First-principles data

[DFT (PBEsol)] ordered Zr0.5Ti0.5Si (space group Pmn21, #31), Hf dopant on a Zr site, under -3% of biaxial strain in the (001) plane (on the ordered crystal's own axes), 25% Hf: D(E) averaged from about 0.4 eV below to about 0.4 eV above EF = 0.357 states/eV per atom
[r2SCAN meta-GGA] Hf5ZrN6 (space group P2/m, #10), C dopant on a N site (site 1 of 4), 16.7% C: D(E) averaged from about 0.4 eV below to about 0.4 eV above EF = 0.264 states/eV per atom
[DFT (PBE)] PbSnPCl (space group R3m, #160): D(E) averaged from about 0.4 eV below to about 0.4 eV above EF = 0.077 states/eV per atom
[DFT (PBEsol)] Rh2As (space group Fm-3m), neutral As-on-Rh antisite, 24-atom cell: D(E) averaged from about 0.4 eV below to about 0.4 eV above EF = 0.335 states/eV per atom
[DFT (PBE)] Si3C2Ge (space group P21), P substituting for C (site 1 of 2), 1 in 8: D(E) averaged from about 0.4 eV below to about 0.4 eV above EF = 0.184 states/eV per atom
[WC] WTiO4 (space group Pmma, #51): D(E) averaged from about 0.4 eV below to about 0.4 eV above EF = 0.346 states/eV per atom
[DFT (PBE)] HfTeS2, freestanding sheet: D(E) averaged from about 0.4 eV below to about 0.4 eV above EF = 0.091 states/eV per atom
[DFT-LDA] Ti5Al2C3 MAX phase, neutral Al on the Ti site (site 3 of 3), 40-atom cell: D(E) averaged from about 0.4 eV below to about 0.4 eV above EF = 0.352 states/eV per atom
[LAK] Al2NP (space group R-3m, #166): D(E) averaged from about 0.4 eV below to about 0.4 eV above EF = 0.159 states/eV per atom
[DFT (PBEsol)] TaAlCSi (space group R3m, #160): D(E) averaged from about 0.4 eV below to about 0.4 eV above EF = 0.274 states/eV per atom
[r2SCAN+rVV10] ordered PdNiSi0.5Ge1.5 (space group Pm, #6): D(E) averaged from about 0.4 eV below to about 0.4 eV above EF = 0.323 states/eV per atom
[DFT (PBE)] NiSi2 (space group I4/mcm, #140), neutral vacant Si site, under +0.8% of biaxial strain in the (001) plane, 24-atom cell: D(E) averaged from about 0.4 eV below to about 0.4 eV above EF = 0.325 states/eV per atom
[DFT (PBE)] PtNi3Al4 (space group P4/mmm, #123), Ag dopant on a Ni site (site 2 of 2), 16.7% Ag: D(E) averaged from about 0.4 eV below to about 0.4 eV above EF = 0.375 states/eV per atom
[DFT (PBEsol)] Cd3S2Te (space group C2/m): D(E) averaged from about 0.4 eV below to about 0.4 eV above EF = 0.151 states/eV per atom
[DFT (PBE)] RuNi6Al7 (space group P4/mmm), Fe substituting for Ni (site 1 of 3), 16.7% Fe: D(E) averaged from about 0.4 eV below to about 0.4 eV above EF = 0.509 states/eV per atom
[DFT (PBE)] HfW5N6 (space group P-31m, #162): D(E) averaged from about 0.4 eV below to about 0.4 eV above EF = 0.430 states/eV per atom